Calculated properties

Ti14V8SiCH3Se42 in R3 was studied in r2SCAN+rVV10, where its E_form equals -1.08 eV per atom.
Within DFT-r2SCAN, NiRu3 in P63/mmc is found to have an E_form of 0.12 eV per atom.
Within HSEsol, PbHfS3 in Pnma is found to have an E_form of -1.25 eV per atom.
K8Li4Ba3Ni3As6S6 in Pmma was studied in DFT-r2SCAN, where its E_form equals -1.15 eV per atom.
Within HSE06+D3, RbNaLiCuTe2 in P4mm is found to have an E_form of -0.92 eV per atom.
Within DFT-r2SCAN, IrPbSnGe in P2_1/c is found to have an E_form of -0.08 eV per atom.
Within r2SCAN+rVV10, LiZnGaAs2 in I2_12_12_1 is found to have an E_form of -0.49 eV per atom.
MgHg2Te3 in Cc was studied in r2SCAN+rVV10, where its E_form equals -0.44 eV per atom.
Within DFT-r2SCAN, Li2PuGe2 in I4/mmm is found to have an E_form of -0.52 eV per atom.
Within DFT-r2SCAN, Y5Ni2Bi in I4/mcm is found to have an E_form of -0.48 eV per atom.
BaRuIrAs2 in I-4m2 was studied in DFT-r2SCAN, where its E_form equals -0.82 eV per atom.
Be2Sc2Al4O11 in C2/c was studied in DFT-r2SCAN, where its E_form equals -3.32 eV per atom.
Within r2SCANh, Cu16Zn8HfGe7S32 in P-4 is found to have an E_form of -0.66 eV per atom.
Within DFT-r2SCAN, BaTa2MoO6 in P-62m is found to have an E_form of -2.77 eV per atom.
Within r2SCAN+rVV10, CsCdInS3 in C2/c is found to have an E_form of -1.07 eV per atom.
Within DFT-r2SCAN, RhCdSn in Amm2 is found to have an E_form of -0.27 eV per atom.